DFT results

With DD-PBE0 on HSE06 geometries, we obtain for Rh on the Si site in zinc-blende SiC (3C polytype, charge 0, spin 1/2, about C3v symmetry, nucleus: Si with 4 C at 1.86 to 1.89 Å, 3.12 Å from the atom with the most spin, mean of 3 alike) a net spin on the atom (in its Voronoi cell) of 0.024 electrons.
Calculations on the Si–Zr complex (Si_Hf–Zr_Hf) in monoclinic HfO2 (charge -1, spin 1/2, about C1 symmetry, nucleus: Hf with 7 O at 2.03 to 2.24 Å, 3.46 Å from the atom with the most spin) with DD-PBE0 on HSE06 geometries yield a net spin on the atom (in its Voronoi cell) of 0.009 electrons.
With PBEsol on HSE06 geometries, we obtain for C on Si's site next to In on Si's site in diamond cubic Si (Fd-3m) (charge 0, spin 1/2, about Cs symmetry, nucleus: In with 1 C at 2.31 Å and 3 Si at 2.56 to 2.61 Å, part of the defect, 2.61 Å from the atom with the most spin) (remark: the cell is far too small for this state) a net spin on the atom (in its Voronoi cell) of 0.037 electrons.